{"formula": "CaMgC₂O₆", "sg": "R3̄, no. 148", "case": "cell parameters taken from CaCdC₂O₆", "xc": "PBE0@PBE", "theoretical smallest direct gap [eV]": 8.307}
{"formula": "CdV₂O₆", "sg": "Fm3̄m, no. 225", "case": "at 15 GPa", "xc": "HSEsol", "theoretical smallest direct gap [eV]": 0.956}